First-principles data

We ran PBE+D3(BJ) on 1T-TaSe2 (space group P-3m1) and found that its electronic DOS in a window of about ±0.4 eV centered on the Fermi energy is 0.468 states/eV per atom.
We ran revPBE+D3(BJ) on Sb_Al[0] (next to 2 P and 2 Sb) in Al₄P₃Sb (space group Amm2) (supercell of 32 atoms) and found that its calculated highest occupied to lowest unoccupied eigenvalue gap is 0.000 eV.
We ran GGA-PBEsol on the HfPtGe₂ (100) surface (space group Pmn2₁) (3.8 Å thick) and found that its mean distance to the closest neighbouring atom is 2.530 angstrom, its film thickness (nucleus to nucleus) is 2.249 angstrom and its closest atom–atom distance is 2.464 angstrom.
When Zr_Na in NaCuAs (space group P6₃/mmc) (substitution level 1/8) is calculated with r²SCAN (remark: doubtful), the substitution energy E_sub is -2.1 eV.
When the (10-10) surface of InScO3 (space group P63/mmc) (12.0 Å film) is calculated with GGA-PBE, the calculated Eg (direct) is 1.650 eV.
When Au₃InGa₂Sb₂ (space group Pmm2) is calculated with PET-OMAD-S (machine-learned potential), the mean atomic volume is 23 Å³/atom.
We ran HSE06@PBE on MgZnO2 (space group P-4m2) and found that its calculated maximum gap around the Fermi energy is 3.600 eV and its calculated highest occupied to lowest unoccupied eigenvalue gap is 3.600 eV. In experiments on Mg0.5Zn0.5O (alloy), the band gap is 4.5 eV (film).
When Pb3C2Ge (space group C2221) is calculated with GGA-PBE, the calculated band-gap energy is 0.0 eV.
We ran LDA on the In₂Ga₃P₅ (11-20) surface (space group R3m) (4.0 Å thick) and found that its EA is 3.9 eV.
We ran r²SCAN on a neutral La vacancy in C15 Mg2La (space group Fd-3m) (24-atom cell, La-rich) and found that its defect formation enthalpy ΔHf is 2.2 eV.
We ran rev-vdW-DF2 on Nb_W in WMoS₂Te₂ (space group P3m1) (substitution level 1/4) and found that its substitution energy E_sub is -1.2 eV.
We ran r²SCAN on Al₃PAs₂ (space group P3m1) (remark: without LO-TO splitting) and found that its highest-frequency Γ mode without LO–TO splitting is 434 cm^-1.
When the Cd₃SSeTe (010) surface (space group Imm2) (8.9 Å thick) is calculated with GGA-PBE, the calculated band-gap energy is 1.2 eV.
When the rock salt potassium iodide (001) surface (17.5 Å thick) is calculated with HSE06@PBE, the valence band maximum below the vacuum level is 6.4 eV. In the lab, KI (Fm-3m) shows an ionisation energy of 7.3 eV (photoemission threshold).
We ran PET-OMAD-S (machine-learned potential) on InGa₄P₅ (space group Imm2) and found that its G_Hill is 39.91 GPa and its E_VRH is 101.7 GPa.
We ran r²SCAN on a sheet of MoSeTe (space group R3m) (1 layer) and found that its calculated band-gap energy is 1.5 eV.
We ran GGA-PBEsol on a (010) film of CrMnAs2 (about 12 Å thick (on the ordered crystal's own axes), with Mo for the outermost Cr) (remark: doubtful) and found that its max. atomic spin moment ms is 1.909 μB.
When V_S[0] (next to 2 Sn) in SrSnS₃ (space group Pnma) (vs. pure elements, 40 atoms/cell) is calculated with GGA-PBE (remark: doubtful: it includes the strain energy of another functional's geometry), the defect formation enthalpy ΔHf is 1.4 eV.
We ran AM05 on Ti₂AlGaO₆ (space group R3) and found that its calculated band-gap energy is 0.0 eV.
When Pb3ZrTi2O9 (space group P4mm) is calculated with GGA-PBE, the calculated maximum gap around the Fermi energy is 1.842 eV and the calculated highest occupied to lowest unoccupied eigenvalue gap is 1.842 eV.
We ran GGA-PBEsol on Zn3CdAs8 (space group C222) and found that its ρ_calc is 5.791 g/cm^3, its mean distance to the closest neighbouring atom is 2.482 angstrom, its a-axis length is 10.71 angstrom, its lattice parameter b is 10.96 angstrom, its c-axis lattice parameter is 4.433 angstrom and its average distance between Cd and its 4 nearest neighbours is 2.681 angstrom.
We ran GGA-PBEsol on Co_Ni (next to 4 Al and 10 Ni) in Ni₃Al₂ (space group P4/mmm) (substitution level 1/24) and found that its electronic DOS in a window of about ±0.4 eV centered on the Fermi energy is 0.674 states/eV per atom, its spin polarization around the Fermi energy is -17.50 % and its max. atomic spin moment ms is 1.025 μB.
We ran GGA-PBEsol on Oᵢ[0] in Mg₃HgSTe₃ (space group P3m1) (supercell of 32 atoms) and found that its largest displacement magnitude among host-lattice atoms is 1.042 angstrom.
When AuAg (space group R-3m) is calculated with EAM (force field), the mean atomic volume is 17 Å³/atom.
When In₆PNAs₂Sb₂ (space group Cm) is calculated with vdW-DF, the energy relative to the composition-weighted average of In₃PAsSb and In₃NAsSb in their Cm forms is 1.093 meV per atom.
We ran GGA-PBE on the nickel monosilicide (001) surface (space group Pmmn) (4.7 Å thick) and found that its electronic DOS in a window of about ±0.2 eV centered on the Fermi energy is 0.361 states/eV per atom.
When Si_Sn[0] in Si₂GeSn (space group P-4m2) (vs. pure elements, 32 atoms/cell) is calculated with r²SCAN (remark: doubtful: it includes the strain energy of another functional's geometry), the defect formation enthalpy ΔHf is -0.4 eV.
We ran PW91 on P substituting for C in a sheet of C (3.12% P) and found that its valence band maximum below the vacuum level is 4.5 eV.
When the TiMo (010) surface (space group Cmmm) (7.0 Å thick) is calculated with EAM (force field), the surface formation energy is 1.8 J/m^2.
When a neutral Al-on-In antisite in Sc2InAlO6 (space group R3) (40-atom cell) is calculated with GGA-PBE, the mean outward NN displacement Δr around the defect is -0.186 angstrom and the largest displacement magnitude among host-lattice atoms is 0.269 angstrom.
When the FeCoNi (100) surface (space group I4mm) (3.7 Å thick) is calculated with LDA, the electron work function is 4.3 eV.
We ran PBE+D3(BJ) on a sheet of 3R-indium monoselenide (1 monolayer) and found that its CBM effective mass is 0.18 m_0.